DFT results

NbSi2 (space group P6222), dissolved Au, rich limits set by the pure elements or spontaneous vacancies, ignoring other compounds / r2SCAN (remark: this method missed its lab check; this route is in doubt) / equilibrium activation energy for diffusion by the Nb vacancy mechanism, relative to its most stable site (Nb-rich limit): 11.59 eV / activation energy for Nb-vacancy-mediated diffusion at equilibrium under Si-rich conditions, referenced to the most stable site: 7.58 eV